First-principles data

formula, symmetry, functional, Fermi-level density of states [per eV per atom]
LaCo6Ge4, "P-6m2, No. 187", r2SCAN meta-GGA, 0.46
In2TiTa2S6, "C2/m, No. 12", r2SCAN meta-GGA, 0.34
La3AgSn, "C2/m, No. 12", r2SCAN meta-GGA, 0.83
Zr2ZnGe2, "C2/m, No. 12", r2SCAN meta-GGA, 0.23
NiPdS2, "P-4m2, No. 115", r2SCAN meta-GGA, 0.12
Mn2Rh3Si, Cmmm, r2SCAN meta-GGA, 0.23
CuPt2Se4, "P2/m, No. 10", r2SCAN meta-GGA, 0.024
Ba4Ir3O10, "P21/c, No. 14", r2SCAN meta-GGA, 0.24
Mg6PdSn, P4/mmm, r2SCAN meta-GGA, 0.32
ordered Hf0.75Ti0.25C, "Pm-3m, No. 221", r2SCAN meta-GGA, 0.12
BaMg3Ag, P63/mmc, r2SCAN meta-GGA, 0.80
ordered Y3SbTe1.5S0.5, "C2/m, No. 12", r2SCAN+rVV10, 0.30
Cu3Al2, "R-3m, No. 166", r2SCAN meta-GGA, 0.16
Ni12GeSi3, P4/mmm, r2SCAN meta-GGA, 0.51
TiNb3N4, "Pm-3m, No. 221", r2SCAN meta-GGA, 0.46
Ca2YbCu2O4Cl2, "I4/mmm, No. 139", r2SCAN+U, 0.53
YNbAsO, P4/nmm, r2SCAN meta-GGA, 0.40
La3Au8Ge3, C2/m, r2SCAN meta-GGA, 0.37
Y3Pd8In, "R3m, No. 160", r2SCAN meta-GGA, 0.60
Y4SnTe3, Cmmm, r2SCAN+rVV10, 0.36
PdGe13Si17P, "P1, No. 1", r2SCAN meta-GGA, 0.14
Sc4SiAsS2, "P2/m, No. 10", r2SCAN meta-GGA, 0.23
NbNi3Al2, "P4/mmm, No. 123", r2SCAN meta-GGA, 0.62
Ca2In8Bi, P4/mmm, r2SCAN meta-GGA, 0.49
NaCu3MnS4, "P-43m, No. 215", r2SCAN meta-GGA, 0.36
MnRh14Zn, "Amm2, No. 38", r2SCAN meta-GGA, 1.19
CaN2 (calcium pernitride), "I4/mmm, No. 139", r2SCAN meta-GGA, 0.090
RbTe2O6, "Fd-3m, No. 227", r2SCAN meta-GGA, 0.036
ZrPt6Cu5, "Cmmm, No. 65", r2SCAN meta-GGA, 0.36
LaCuSbO, "P4/nmm, No. 129", r2SCAN meta-GGA, 0.34
La2MgZn4Al3, "P-4m2, No. 115", r2SCAN meta-GGA, 0.36
Cs2AgSe6, "P-1, No. 2", r2SCAN+rVV10, 0.21